Simulation summary

When the (100) surface of AgCu4Al2 (I4/mmm) (7.5 Å film) is calculated with HSE06, the density of states within about 0.2 eV of the Fermi energy is 0.302 states/eV per atom.

When tetragonal Co<sub>2</sub>CaBP (#107) is calculated with LDA, the density of states within about 0.2 eV of the Fermi energy is 0.396 states/eV per atom.

We ran HSE06 on the (11-20) surface of hexagonal ZnAuHf<sub>4</sub>C<sub>2</sub> (#187) (film 4.9 angstroms in thickness) and found that its density of states within about 0.2 eV of the Fermi energy is 0.609 states/eV per atom.

We ran vdW-DF2 on the (100) surface of Ti2VSi2 (P4/mbm) (12.9 Å film) and found that its density of states within about 0.2 eV of the Fermi energy is 0.817 states/eV per atom, its DOS spin polarization near E<sub>F</sub> is -3.72 % and its largest atomic spin magnetic moment is 0.755 μB.

We ran v2-sregTM on NdScGe (I4/mmm) and found that its density of states within about 0.2 eV of the Fermi energy is 1.143 states/eV per atom, its DOS spin polarization near E<sub>F</sub> is 67.67 % and its largest atomic spin magnetic moment is 3.113 μB.

We ran HSE06+D3(BJ) on ordered LaSe0.5S0.5Te2 (Amm2, #38) and found that its density of states within about 0.2 eV of the Fermi energy is 0.140 states/eV per atom.

We ran PBEsol on the (010) surface of HfTi7N4 (Imm2) (3.5 Å film) and found that its density of states within about 0.2 eV of the Fermi energy is 0.851 states/eV per atom.

We ran optB88-vdW on the (100) surface of monoclinic Nb<sub>3</sub>Zr<sub>2</sub>Hf<sub>2</sub>N<sub>7</sub> (#12) (film 9.9 angstroms in thickness) (remark: doubtful) and found that its density of states within about 0.2 eV of the Fermi energy is 0.456 states/eV per atom.

When monoclinic Ni<sub>2</sub>PtFe<sub>6</sub> (#12) is calculated with HSE06, the density of states within about 0.2 eV of the Fermi energy is 0.301 states/eV per atom, the DOS spin polarization near E<sub>F</sub> is -37.82 % and the largest atomic spin magnetic moment is 3.219 μB.

When the (110) surface of Sc2NbZn (P4/mmm) (6.5 Å film) is calculated with N12, the density of states within about 0.2 eV of the Fermi energy is 1.276 states/eV per atom.

When the (100) surface of monoclinic Zn<sub>4</sub>Rh<sub>2</sub>Mg<sub>3</sub> (#12) (film 12.5 angstroms in thickness) is calculated with r2SCAN+SOC, the density of states within about 0.2 eV of the Fermi energy is 0.318 states/eV per atom.

When the (001) surface of orthorhombic NbTaGe (#62) (film 4.2 angstroms in thickness) is calculated with BEEF-vdW, the density of states within about 0.2 eV of the Fermi energy is 0.599 states/eV per atom.

We ran r2SCAN+SOC on the (001) surface of orthorhombic RhIr<sub>2</sub> (#71) (film 16.2 angstroms in thickness) and found that its density of states within about 0.2 eV of the Fermi energy is 1.222 states/eV per atom.

We ran r2SCAN+rVV10 on the (001) surface of orthorhombic MoTi<sub>2</sub>Ge<sub>6</sub> (#21) (film 20.1 angstroms in thickness) and found that its density of states within about 0.2 eV of the Fermi energy is 0.553 states/eV per atom.

We ran r2SCAN+D3(BJ)-ATM on the (100) surface of tetragonal Rh<sub>4</sub>WMg<sub>3</sub> (#139) (film 6.5 angstroms in thickness) and found that its density of states within about 0.2 eV of the Fermi energy is 0.536 states/eV per atom.

When tetragonal Rh<sub>5</sub>Ti<sub>4</sub>Mg (#123) is calculated with PBEsol, the density of states within about 0.2 eV of the Fermi energy is 0.943 states/eV per atom.

We ran HSE06 on the (010) surface of orthorhombic Al<sub>5</sub>Cu<sub>2</sub>NiIr<sub>2</sub> (#38) (film 8.3 angstroms in thickness) and found that its density of states within about 0.2 eV of the Fermi energy is 0.293 states/eV per atom.

When the (11-20) surface of trigonal SnAuPdSb (#156) (film 4.2 angstroms in thickness) is calculated with LDA, the density of states within about 0.2 eV of the Fermi energy is 0.511 states/eV per atom.

When Zr6MoRh (I4/mmm) is calculated with r²SCAN, the density of states within about 0.2 eV of the Fermi energy is 1.011 states/eV per atom.

We ran HISS on the (110) surface of monoclinic Ga<sub>4</sub>Ag<sub>2</sub>Sc<sub>3</sub> (#12) (film 11.8 angstroms in thickness) and found that its density of states within about 0.2 eV of the Fermi energy is 0.264 states/eV per atom.

We ran r²SCAN on Mo4InGeC2 (P-6m2) and found that its density of states within about 0.2 eV of the Fermi energy is 0.508 states/eV per atom.

We ran GAM on a two-dimensional crystal of monoclinic NiPSe<sub>3</sub> (#12) (2L) (remark: not the ground state) and found that its density of states within about 0.2 eV of the Fermi energy is 0.461 states/eV per atom, its DOS spin polarization near E<sub>F</sub> is 6.33 % and its largest atomic spin magnetic moment is 1.049 μB.

We ran LDA on the (0001) surface of hexagonal SnPtMg<sub>2</sub> (#194) (film 12.6 angstroms in thickness) (remark: doubtful) and found that its density of states within about 0.2 eV of the Fermi energy is 0.315 states/eV per atom.

When tetragonal In<sub>5</sub>N<sub>2</sub>P<sub>2</sub>Sb (#119) is calculated with r²SCAN (remark: doubtful), the density of states within about 0.2 eV of the Fermi energy is 0.174 states/eV per atom.